{"formula": "TaPd5Zn4", "sg": "P4/mmm", "xc": "GGA-PBEsol", "elastic constant C33 [GPa]": 213.7, "elastic constant C44 [GPa]": 100.4, "Poisson's ratio (Hill)": 0.322, "polycrystalline longitudinal sound velocity [km s⁻¹]": 4.885, "S-wave velocity of the polycrystalline material [km s⁻¹]": 2.505, "Θ_D (elastic) [K]": 345.5}
{"formula": "KSrSb", "sg": "P6_3/mmc", "xc": "LDA", "elastic constant C33 [GPa]": 54.71, "elastic constant C44 [GPa]": 22.24, "Poisson's ratio (Hill)": 0.234, "polycrystalline longitudinal sound velocity [km s⁻¹]": 3.682, "S-wave velocity of the polycrystalline material [km s⁻¹]": 2.169, "Θ_D (elastic) [K]": 224.2}